Calculated properties

Formula; Symmetry; System; Functional; Remark; Result
Li4Mg; R-3m; (0001) surface; r2SCAN; on (0001), next to Li; "kinetic barrier to dissociative adsorption of H2 gas with the r2SCAN meta-GGA 0.189 eV; energy of dissociatively adsorbed H2 with adjacent fragments, using the r²SCAN functional -1.13 eV; transition-state (TS) energy for H2 splitting at the r2SCAN level 0.19 eV"
chalcopyrite cadmium silicon diarsenide; I-42d; (110) slab; r2SCAN; on (110), next to As and Cd; "kinetic barrier to dissociative adsorption of H2 gas with the r2SCAN meta-GGA 0.854 eV; energy of dissociatively adsorbed H2 with adjacent fragments, using the r²SCAN functional 0.69 eV; transition-state (TS) energy for H2 splitting at the r2SCAN level 0.85 eV"
orthorhombic Zr4N; Cmce; (010) slab; the study of a molecule's splitting in DFT (r²SCAN, on a path from the gas that only a learned potential relaxed); on (010); kinetic barrier to dissociative adsorption of H2 gas with the r2SCAN meta-GGA 0 eV
tetragonal Os2Zr3Mg; P4/mmm; (001) slab; r2SCAN; on the Zr side of (001), nearest to Zr; "kinetic barrier to dissociative adsorption of H2 gas with the r2SCAN meta-GGA 0.044 eV; transition-state (TS) energy for H2 splitting at the r2SCAN level 0.04 eV"
Sc3GaN2; P63/mmc; (10-10) surface; the study of a molecule's splitting in DFT (r²SCAN, on a path from the gas that only a learned potential relaxed); on (10−10); kinetic barrier to dissociative adsorption of H2 gas with the r2SCAN meta-GGA 0 eV
InZr2C MAX phase; -; (0001) slab; r2SCAN; on the Zr side of (0001), nearest to Zr; kinetic barrier to dissociative adsorption of H2 gas with the r2SCAN meta-GGA 0.12 eV
tetragonal Sn4Cu9Ba; I4/mcm; (001) slab; r2SCAN; on (001), next to Cu; "kinetic barrier to dissociative adsorption of H2 gas with the r2SCAN meta-GGA 0.69 eV; r²SCAN barrier height ΔE‡ for dissociating adsorbed H2 0.75 eV; transition-state (TS) energy for H2 splitting at the r2SCAN level 0.69 eV"
CaGd2Ni2Sn7; Cmmm; (010) surface; r2SCAN; on (010), next to Ca and Sn; "kinetic barrier to dissociative adsorption of H2 gas with the r2SCAN meta-GGA 0.422 eV; r²SCAN barrier height ΔE‡ for dissociating adsorbed H2 0.54 eV; transition-state (TS) energy for H2 splitting at the r2SCAN level 0.42 eV"
orthorhombic AlTa3C; Cmcm; (130) slab; r2SCAN; on (130), with the saddle 0.61 eV below the gas; kinetic barrier to dissociative adsorption of H2 gas with the r2SCAN meta-GGA 0 eV
orthorhombic FeTaGe; Pnma; (101) slab; r2SCAN; on (101), with the saddle 0.09 eV below the gas; kinetic barrier to dissociative adsorption of H2 gas with the r2SCAN meta-GGA 0 eV
La2Rh2Zn15; C2/m; (001) surface; r2SCAN; on (001), next to La and Zn; "kinetic barrier to dissociative adsorption of H2 gas with the r2SCAN meta-GGA 0.08 eV; r²SCAN barrier height ΔE‡ for dissociating adsorbed H2 0.24 eV; transition-state (TS) energy for H2 splitting at the r2SCAN level 0.08 eV; energy of dissociatively adsorbed H2 with adjacent fragments, using the r²SCAN functional -0.69 eV"
rhombohedral Al7Hf6; R-3m; (0001) slab; r2SCAN; on the Hf side of (0001), with the saddle 0.23 eV below the gas; kinetic barrier to dissociative adsorption of H2 gas with the r2SCAN meta-GGA 0 eV